Calculated properties

LAK on r2SCAN geometries predicts that an O atom (bonded to 3 Ga; 2.99 Å from the defect) at an O vacancy holding two H (charge 0; as two H on metals; the missing O was bonded to 3 Ga; nearest metals Ga at 1.8 Å, Ga at 1.9 Å, Ga at 2.0 Å, Ga at 2.8 Å and Ga at 3.2 Å) in amorphous form of Ga2O3 (remark: such values missed their lab check; a learned potential made the glass) has an oxygen-17 quadrupolar coupling C_Q of 5.20 MHz.

HSE06 on r2SCAN geometries gives C-substituted AlSb (F-43m, 3.12% C occupancy on the Al site, 5.4×10²⁰ cm⁻³) (without spin-orbit coupling, r2SCAN+rVV10 cell size and shape kept as before doping, periodically spaced neutral dopants) (remark: not checked against measurements) a C character at the bottom of the conduction band of 3.6 % and a minority-spin CBM minus majority-spin CBM of 0.046 eV.

HSE06 on r2SCAN+rVV10 geometries gives polar orthorhombic (Pca21) Hf0.5Zr0.5O2 with La on 6.25% of the cation sites and H on 3.12% of the anion sites (stress-free, one quasi-random Hf15Zr15La2O62H2 cell, lowest unconstrained path found for polarization reversal in 32 formula units) (remark: not checked against measurements) a ferroelectric switching barrier of 49.8 meV per formula unit.

harmonic transition-state theory on optB88-vdW//rev-vdW-DF2 gives the reaction Rh(acac)(cod)* + O* → Rh(cyclo[CH2CH2CHCHCH2CHCHCH])(acac)* + OH* on Rh(100) (acac: acetylacetonate, cod: 1,5-cyclooctadiene) (remark: the same calculation in rev-vdW-DF2 missed its lab check on barriers) a log10(kf/s⁻¹) at 200 °C, per site at unit coverages of 0.6, a log10(kf/s⁻¹) at 300 °C, per site at unit coverages of 2.7, a log10(kf/s⁻¹) at 400 °C, per site at unit coverages of 4.1 and a log10(k_rev/s⁻¹) at 300 °C, per site at unit coverages of 1.1.

r2SCAN predicts that antipolar orthorhombic (Pbca) HfO2 with Y on 6.25% of the cation sites and compensating vacancies on 1.56% of the O sites (clamped to the polar phase's (111) plane at +3% biaxial strain, in its own lowest orientation, one quasi-random Hf30Y2O63 cell) (remark: not checked against measurements) has a calculated band gap Eg (counting any defect levels) of 4.56 eV.

rev-vdW-DF2 + harmonic transition-state theory gives outward diffusion of C at the TiN(100) surface (1.4 C atoms/nm², from the most stable subsurface site within 2.15 Å of the surface to the most stable surface site) (remark: not checked against measurements; a host atom moved far off its site) a common logarithm of the first-order rate constant (s⁻¹) at 200 °C of 2.7, a common logarithm of the first-order rate constant (s⁻¹) at 300 °C of 4.6 and a common logarithm of the first-order rate constant (s⁻¹) at 400 °C of 5.8.

r2SCAN+rVV10 predicts that an N atom (bonded to 2 C and Hf, and to Si of the surface; one of 2 alike) of intact adsorbed Hf(NMe2)4 on adsorbate-free (100) surface of Si0.5Ge0.5 with p(2×2)-ordered tilted dimers (θ = 0.82 nm⁻²) (remark: one random arrangement of the alloy; a bond of the surface opens) has a d_N-C of 1.48 Å, a d_N-Hf of 2.36 Å, a bond length between adsorbate N and surface Si of 1.85 Å and a z coordinate relative to the highest non-hydrogen atom of the slab without adsorbate of 1.2 Å.

r2SCAN on r2SCAN+rVV10 geometries gives a Si atom (bonded to 2 H and 2 Cl) of intact adsorbed SiH2Cl2 on bare β-Si3N4(10-10) (coverage 0.76 per nm²) (remark: at best metastable, as a reacted form is lower) a net Bader charge of the silicon atom in the ground state of 2.62 e, a final-state Bader charge of Si, including the core-hole charge of 1.70 e and a change in adsorbate Bader electron population from the ground state to the core-hole state (overestimates electron transfer) of 0.30.

r2SCAN on HSE06 geometries predicts that the Cu_Hf defect in HfSiO4 (No. 141) (charge -1, spin 1, about C2v symmetry, nucleus: O with 1 Si at 1.63 Å and 2 Hf at 2.13 to 2.29 Å, 4.44 Å from the atom with the most spin, mean of 2 alike) has a ¹⁷O CQ of -2.90 MHz and a Voronoi spin population of the atom of 0.018 electrons.

r2SCAN on HSE06 geometries gives Zr_Al–Y_Al in α-Al2O3 (No. 167) (charge 0, spin 1/2, about C3 symmetry, nucleus: O with 4 Al at 1.86 to 1.99 Å, 3.39 Å from the atom with the most spin, mean of 3 alike) a ¹⁷O CQ of 2.11 MHz and a Voronoi spin population of the atom of 0.008 electrons.

PBEsol ΔSCF on r2SCAN+rVV10 geometries gives an I atom (bonded to C, and to 2 W of the surface) of intact adsorbed EtI on clean (110) surface of tungsten (θ = 0.88 nm⁻²) (remark: its lab check passed, but had no case like this; at best metastable, as a reacted form is lower) a BE(I 3d5/2) relative to the Fermi edge with single-line experimental calibration of 620.78 eV.

rev-vdW-DF2 predicts that the band of the C-C stretch of CH bonded to two C and Ru (mixed with the bend of CH bonded to two C and Ru; the 3rd highest in wavenumber of 3 such; one mode per cell) at the reacting site before the step C5H5* → C5H4* + H* (earlier: Cp is adsorbed alone) on clean (0001) surface of ruthenium (supercell cross-section 1.0 nm²) has a mean bond length ⟨r⟩ of the stretching bonds of 1.471 Å.

optB88-vdW on rev-vdW-DF2 geometries predicts that an ordered monolayer of the amine C4H11N (R-NH2 → RNH2*, R = butyl) on pristine (100) face of TiC (3.57 molecules/nm², 1 per cell) (remark: not checked against measurements) has a per-molecule reaction energy ΔEr (from the uncoated surface and gaseous reactant, ΔEr < 0 favorable) of -1.31 eV.

PBE0-D3(BJ)/SMD//B3LYP-D4 gives aqueous-phase scission of the germanium–oxygen bond in Ge(OGeH3)(OH)2-OGeH3 (a molecular model for GeO2) by H3PO4 (extra explicit waters: 3, etchant: 1 M, mechanism: associative) (remark: this method missed its lab check) a G(reactant complex) − G(separated reactants) at 25 °C of -2.8 kJ/mol, a G(first intermediate, adduct) − G(separated reactants) at 25 °C of 24.9 kJ/mol, a relative Gibbs energy of the adduct INT2 (25 °C, separated reactants as zero) of 17.3 kJ/mol, a ΔG of TS2 vs. separated reactants (Ge–O cleavage, 25 °C) of 30.1 kJ/mol and a Gibbs free energy of the product complex relative to the separated reactants at 25 °C of 1.3 kJ/mol.

r2SCAN predicts that an O atom (bonded to 2 In and 1 Ga; 3.19 Å from the defect) at interstitial H (charge -1; as H on metal; nearest metals Ga at 1.6 Å, Ga at 2.1 Å, In at 2.9 Å, Ga at 3.0 Å and Ga at 3.0 Å) in amorphous In-Ga oxide (In:Ga = 1:5) (remark: not checked against measurements; a learned potential made the glass; usually not the lowest form at this charge; without the cell's charged background, about 0.2 eV higher per unit of positive charge; with the core hole its sign may differ) has an initial-state chemical shift of the O 1s binding energy from its mean in the defect-free film of -0.50 eV and an initial-state O 1s core-level binding energy shift relative to the same atom in the defect-free structure of 0.03 eV.

r2SCAN+rVV10 with HSE06 band edges predicts that vanadium incorporated on the Mg sublattice in MgZnSe2 (No. 115) (alloy with ordered site occupancies) (remark: this method missed its lab check on levels) has an E_ZPL (hole capture, initial charge 0) of 1.79 eV, a reorganization energy for hole capture by the q = 0 defect of 0.47 eV, an average phonon energy ⟨ħω⟩ for hole trapping at a defect of charge 0 of 23 meV, a lower bound to the Huang-Rhys S factor for hole capture at a centre in charge state 0 of 20.1, a crossing-point barrier for nonradiative multiphonon hole capture by the center in charge state 0 of 0.94 eV and a FWHM at 300 K of the luminescence from hole capture by a centre of charge 0 of 0.38 eV.

optB88-vdW//rev-vdW-DF2 predicts that the reaction H2O2* → OOH* + H* on Ir(111) precovered with 1.9 (MeCp) per nm² (1.61 nm² cell) (remark: not checked against measurements; an adsorbed state may be short-lived) has a ΔrE for separately adsorbed species of -0.27 eV.

HSE06 on r2SCAN geometries gives an O atom (bonded to 4 Zn at 1.95 to 2.12 Å) in In-Ga-Zn oxide (amorphous, 1:3:6 metal atomic ratio) (no defects, quench #7) (remark: such values missed their lab check; a learned potential made the glass) an oxygen-17 quadrupolar coupling C_Q of 4.52 MHz.

ωB97M-V//ωB97X-D3(BJ) predicts that the gas-phase dissociative electron attachment e⁻ + NbCl5(PMe3) → NbCl5⁻ + PMe3 (remark: not checked against measurements; far from the other functionals) has a thermodynamic energy threshold E_thr at 0 K of -2.10 eV.

r2SCAN predicts that an O atom (bonded to 1 In and 2 Ga; 3.43 Å from the defect) at an O vacancy (charge +2; the missing O was bonded to 1 In, 2 Ga and 1 Zn; nearest metals Ga at 1.9 Å, Zn at 2.2 Å, In at 2.3 Å, Ga at 2.4 Å and Ga at 3.5 Å) in In-Ga-Zn oxide (amorphous, 1:4:1 metal atomic ratio) (remark: such values missed their lab check; a learned potential made the glass; includes a lasting rearrangement of the glass) has an oxygen-17 quadrupolar coupling C_Q of 5.28 MHz and a η (EFG) of 0.65.

r2SCAN predicts that interstitial O at the As core of the 90° Shockley partial in GaAs (No. 216) (Burgers vector 1/6⟨112⟩, line along ⟨110⟩, glide plane (111), core structure: glide set, with the double-period reconstruction, one defect per 16.0 Å of line) (remark: this method missed its lab check in Si) has a binding energy to the dislocation (positive = attractive) at a Fermi level 0.2 eV above the VBM of 1.03 eV and a binding energy to the dislocation (positive = attractive) at a Fermi level 0.82 eV above the VBM of 1.79 eV.

HSE06 ΔSCF on r2SCAN+rVV10 geometries predicts that a C atom (in C4H11NSi; bonded to 2 H, N and C; one of 2 alike) of the adsorbed product of the step O-SiH2(NEt2)* + H → O-SiH(NEt2)* + H2 (earlier: SiH2(NEt2)2 binds at O-H and loses NEt2 as HNEt2) on SiO2(101) (α-cristobalite, single SiOH: 4.9 nm⁻²) (θ = 0.61 nm⁻²) (remark: not checked against measurements; the product may have lower forms) has a C 1s binding energy shift relative to the C bonded to 2 H, N and C in SiH2(NEt2)2 vapor of 0.02 eV.

HISS predicts that N-on-O substitutional defect near the amorphous HfO2/amorphous In2O3 heterointerface (0.6 Å deep in a-In2O3, measured from interface 1) (remark: one site in one model; shallow levels aren't counted; includes a wider rearrangement of the stack; a more oxidized form may be more stable) has a stable charge state q at EF = EV (amorphous In2O3) of 5 e and an equilibrium charge state at EF = EC in a-In2O3 of -1 e.

r2SCAN+rVV10 predicts that the reaction Si-O + NH3 → Si-NH2 + H-O of one molecule with one Si-O bond in amorphous ZrSiO4 network (one representative site, d(Si–O) = 1.64 Å, ∠Si–O–Si = 120°, attacked Si bound to 4 O, leaving O to 2 Si) (remark: this method missed its lab check on reaction energies; a learned potential made the glass; other bonds change too; the search is unsure in glasses with a metal) has a ΔE_rxn (vs. free molecule + empty glass, negative = favourable) of 0.93 eV.

HSE06 gives Y_Zr–C_O in monoclinic ZrO2 (lowest-energy structure taken separately for each charge) (remark: not checked against measurements) a hydrostatic strain-induced shift in formation energy for charge state q = +3 at ΔV/V = -1.5%, with EF at the valence band maximum of 260 meV, a hydrostatic strain-induced shift in formation energy for charge state q = +3 at ΔV/V = +1.5%, with EF at the valence band maximum of -274 meV, a change in defect formation energy at -2% biaxial strain in the (001) plane for charge state +3, with the Fermi level at the VBM of -36 meV, a change in defect formation energy at +2% biaxial strain in the (001) plane for charge state +3, with the Fermi level at the VBM of -263 meV, a change in defect formation energy at -1% strain under uniaxial stress along [100], charge state +3, Fermi level at the VBM of 70 meV and a change in defect formation energy at +1% strain under uniaxial stress along [100], charge state +3, Fermi level at the VBM of -73 meV.

HSE06 predicts that vanadium incorporated on the Si sublattice paired with F incorporated on the C sublattice in 4H-SiC (4H polytype, charge 0, spin 1, on the hexagonal site of Si and the quasi-cubic site of C, about Cs symmetry, nucleus: Si with 4 C at 1.85 to 1.91 Å, 3.07 Å from the atom with the most spin, mean of 2 alike) (remark: the isotropic part lacks core polarization) has a ²⁹Si principal hyperfine coupling constant (smallest in magnitude) of -10.7 MHz, a middle principal silicon-29 HFC value by magnitude of -11.1 MHz and a ²⁹Si principal hyperfine coupling constant of largest magnitude of -13.4 MHz.

r2SCAN-D4/SMD//B3LYP-D4 with no outer waters predicts that the aqueous conversion of [GeCl2(H2O)] (trigonal pyramidal, singlet) to [GeCl2(H2O)2] (seesaw, singlet) (balanced with H2O(l)) (remark: not checked against measurements) has a standard Gibbs energy difference (products − reactants) at 25 °C of 13.1 kJ/mol.

LC-ωPBE-D3(BJ)/SMD//B3LYP-D4 gives the aqueous YCl2(H2O)-OY(OH)2(H2O) + H2O2 reaction (Y–O cleaved, etchant O–O bond preserved, Y2O3 cluster model) (microsolvated by 3 extra waters, 1 mol/L etchant, metal binds the entering ligand first) (remark: this method missed its lab check; includes the metal's uptake of water; the metal may hold too few waters; forms with a further bridge, which can be much lower, were left out) a G_rel of the 1st TS (forming Y–O bond, 25 °C, zero at separated reactants) of -76.6 kJ/mol, a Gibbs free energy of the second intermediate (bond intact, new non-water ligand on the metal) relative to the separated reactants at 25 °C of -111.9 kJ/mol, a TS3 free energy vs. free reactants (H transfer with Y-O bond rupture, 25 °C) of -69.1 kJ/mol and a Gibbs free energy of the product complex relative to the separated reactants at 25 °C of -81.1 kJ/mol.

optB86b-vdW on r2SCAN geometries gives Ge on W's site in WC (P-6m2) (rich limits set by the pure elements or spontaneous vacancies, ignoring other compounds) (remark: not checked against measurements) a defect formation energy of dissolved Ge, W-rich chemical potentials, bulk Ge reference of 5.47 eV and a defect formation energy of dissolved Ge, C-rich chemical potentials, bulk Ge reference of 4.98 eV.

ωB97X-D3(BJ) gives the pre-reaction complex of the gas-phase oxidative addition RuCl4 + H2O → RuH(OH)Cl4 (spin singlet) an oxygen–hydrogen distance for the bond that the reaction cleaves of 0.97 Å, a MBO(O–H) for the bond broken during the reaction of 0.95, a Ru-O bond distance (bond that forms during the reaction) of 2.23 Å, a Ru-O Mayer bond order (bond formed by the reaction) of 0.36, a Ru-H bond distance (bond that forms during the reaction) of 2.67 Å and a Ru-H Mayer bond order (bond formed by the reaction) of 0.00.

ωB97M-V/SMD//B3LYP-D4 gives the second intermediate in the aqueous cleavage of the Si-O bond of SiF3-OTi(OH)3 (a cluster model of a silicate of Ti) by OH⁻ (3 further explicit waters, etchant at 1 mol/L, associative path; at this point: adduct) a Wiberg bond index of the Si–O bond to the leaving group of 0.55, an IAO charge on the central Si atom of 1.94 e and a charge of the departing O atom in the intrinsic atomic orbital basis of -0.79 e.

r2SCAN ΔSCF on HSE06 geometries predicts that an added F atom (bonded to 2 Ga at 1.94 to 2.04 Å with an angle of 123°; 1.8 Å into the GaN from the interface at the Ga face (0001) of GaN) at an N vacancy with added 2 F (charge +1; 1.1 Å into the GaN from the interface at the Ga face (0001) of GaN) in a stack of Al2O3 film on the GaN(0001) substrate (remark: atoms' shifts narrowly missed their lab check; one small model of the interface; the glass has partly ordered; includes a wider rearrangement of the stack) has a F 1s core-level energy below the GaN valence band maximum, with one-point calibration to experiment of 684.65 eV.